Calculated properties

According to DFT-r2SCAN, skutterudite iridium triphosphide has a K0 of 183 GPa.

According to DFT-r2SCAN, C₂SZr₃ (P6₃/mmc, hexagonal) has a formation enthalpy of -1.4 eV/atom.

According to DFT-HSE06, Al₄GeO₈ (C2/m, monoclinic) has a BTE-calculated κ_latt in the direction of easiest heat flow at room temperature (DFT-HSE06) of 40.69 W/m·K and a κL enhancement of the isotopically pure crystal over natural abundance at room temperature in HSE06 of 1.46 %.

According to DFT-r2SCAN, AlGeO₃ (P3̄1m, trigonal) has a ρ of 4.20 g/cc, an energy relative to the most stable decomposition products of 18 meV per atom and an energy of cohesion of 5.64 eV/atom.